Simulation summary

DFT-r2SCAN run on diamond cubic Si (Fd-3m), pair made of a N interstitial and C on a lattice site (N(i)–C(Si)), charge +1, Cs symmetry, local vibrational mode: the highest of 5, mainly a stretch of Si-N finished: fraction of the mode's kinetic energy localized on the defect's N atom = 0.68, fraction of the mode's kinetic energy on a Si atom 1.69 Å from the defect's N atom = 0.30, angular deviation from ⟨100⟩ of the motion of the nitrogen atom in the defect = 5 °
DFT-r2SCAN run on 4H-SiC (P63mc), O on C's site next to interstitial H, 4H polytype, charge -1, C1 symmetry, local vibrational mode: the 3rd highest of 4, a bend or wag of H across its bonds to Si and Si finished: fraction of the mode's kinetic energy localized on the defect's H atom = 0.89, polar angle θ of the displacement relative to c (defect H) = 71 °